{"formula": "Cu8Co", "sg": "I4/mmm", "case": "on the lattice of Cu8Al", "xc": "r2SCAN meta-GGA", "N(E) within ~0.2 eV of EF [states/eV per atom]": 0.340, "spin polarization near EF [%]": -10.48, "largest on-site spin moment [μ_B]": 1.881}
{"formula": "HfRuIr6", "sg": "P4/mmm", "xc": "vdW-DF", "N(E) within ~0.2 eV of EF [states/eV per atom]": 0.912}
{"formula": "YCuAs", "sg": "P6_3/mmc", "xc": "r2SCAN meta-GGA", "N(E) within ~0.2 eV of EF [states/eV per atom]": 0.480, "intraband plasma frequency ωp (isotropic average) [eV]": 3.765, "basal-plane Drude plasma energy ħω_p [eV]": 3.927, "ωp ∥ c [eV]": 3.418, "orientation-averaged ρλ product [10⁻¹⁶ Ω m²]": 17.17, "ab-plane ρ × λ [10⁻¹⁶ Ω m²]": 15.66}
{"formula": "Mg5Pd", "sg": "P-62m", "xc": "HSE03", "N(E) within ~0.2 eV of EF [states/eV per atom]": 0.336}
{"formula": "YScPdPt", "sg": "Amm2", "case": "lattice fixed to that of YScPdCu", "xc": "HSE06 hybrid DFT", "N(E) within ~0.2 eV of EF [states/eV per atom]": 0.516, "⟨vF⟩ [10⁵ m/s]": 5.108}
{"formula": "TaAlRu3", "sg": "Cmcm", "xc": "OFR2", "N(E) within ~0.2 eV of EF [states/eV per atom]": 0.603}
{"formula": "Hf2CN", "sg": "Pnnm", "xc": "HSE06 hybrid DFT", "N(E) within ~0.2 eV of EF [states/eV per atom]": 0.193}
{"formula": "Co3Si", "sg": "P6_3/mmc", "case": "+1.2% axial strain in the [0001] direction", "xc": "DFT (PBEsol)", "N(E) within ~0.2 eV of EF [states/eV per atom]": 1.121, "energy difference ΔE with respect to the unstrained lattice [meV per atom]": 1.993, "stress along the uniaxial loading direction (positive for tension) [GPa]": 5.258}
{"formula": "BaCaPt2N2", "sg": "P-4m2", "xc": "r2SCAN+SOC", "N(E) within ~0.2 eV of EF [states/eV per atom]": 0.297}
{"formula": "Os4Al3Si", "sg": "P4/mmm", "case": "lattice fixed to that of Fe4Al3Si", "xc": "DFT (PBEsol)", "N(E) within ~0.2 eV of EF [states/eV per atom]": 0.440}
{"formula": "alpha-ditantalum carbide", "sg": "P-3m1", "case": "+1.2% [11-20]/[1-100] shear strain", "xc": "DFT (PBEsol)", "N(E) within ~0.2 eV of EF [states/eV per atom]": 0.242, "energy difference ΔE with respect to the unstrained lattice [meV per atom]": 1.040, "τ_shear [GPa]": 1.982}
{"formula": "LaCuPdIn", "sg": "R3m", "case": "lattice fixed to that of LaPtPdIn", "xc": "HSE06 hybrid DFT", "N(E) within ~0.2 eV of EF [states/eV per atom]": 0.635, "⟨vF⟩ [10⁵ m/s]": 5.372}
{"formula": "CuIn2", "sg": "Fm-3m", "xc": "r2SCAN meta-GGA", "N(E) within ~0.2 eV of EF [states/eV per atom]": 0.324, "⟨vF⟩ [10⁵ m/s]": 13.15, "isotropic shear modulus μ (Hill approximation) [GPa]": 33.42, "isotropic Young's modulus in the Voigt–Reuss–Hill (VRH) scheme [GPa]": 85.96, "single-crystal elastic constant C11 [GPa]": 109.2, "single-crystal elastic constant C12 [GPa]": 45.87}
{"formula": "HfCoGe2Si2", "sg": "R3m", "xc": "SCAN+rVV10", "N(E) within ~0.2 eV of EF [states/eV per atom]": 0.247}
{"formula": "CaZr2Ir2", "sg": "I4/mmm", "xc": "r2SCAN+rVV10", "N(E) within ~0.2 eV of EF [states/eV per atom]": 0.695}
{"formula": "AgCuAl", "sg": "Ama2", "xc": "HSE06 hybrid DFT", "N(E) within ~0.2 eV of EF [states/eV per atom]": 0.234}
{"formula": "HfAuZn2", "sg": "Fm-3m", "xc": "HSEsol+SOC", "N(E) within ~0.2 eV of EF [states/eV per atom]": 0.455, "⟨vF⟩ [10⁵ m/s]": 5.196}
{"formula": "MnAl2", "sg": "P4/mmm", "xc": "DFT (PBEsol)", "N(E) within ~0.2 eV of EF [states/eV per atom]": 0.555, "⟨vF⟩ [10⁵ m/s]": 3.776, "spin polarization near EF [%]": -3.44, "largest on-site spin moment [μ_B]": 1.378}
{"formula": "δ′-dititanium nitride", "case": "(100)-plane biaxial strain: -2%", "xc": "DFT (PBEsol)", "N(E) within ~0.2 eV of EF [states/eV per atom]": 0.437, "energy difference ΔE with respect to the unstrained lattice [meV per atom]": 12.73, "mean in-plane normal stress in the tension-positive convention [GPa]": -8.451}
{"formula": "Co2PdAl3", "sg": "P4/mmm", "xc": "DFT-LDA", "N(E) within ~0.2 eV of EF [states/eV per atom]": 0.379}
{"formula": "V6WSn", "sg": "Pm-3", "xc": "HSE12", "N(E) within ~0.2 eV of EF [states/eV per atom]": 0.500}
{"formula": "Ge3C", "sg": "R3m", "case": "-2.25% axial strain in the [11-20] direction", "xc": "rMS-RPBEl", "N(E) within ~0.2 eV of EF [states/eV per atom]": 0.136}
{"formula": "C15 ZrCo2", "sg": "Fd-3m", "xc": "HSE06 hybrid DFT", "N(E) within ~0.2 eV of EF [states/eV per atom]": 0.869}
{"formula": "RhSn2", "sg": "Fm-3m", "case": "+2% (001) biaxial strain, out-of-plane dimension fixed", "xc": "N12", "N(E) within ~0.2 eV of EF [states/eV per atom]": 0.412, "⟨vF⟩ [10⁵ m/s]": 7.980, "energy difference ΔE with respect to the unstrained lattice [meV per atom]": 11.61, "mean in-plane normal stress in the tension-positive convention [GPa]": 4.401}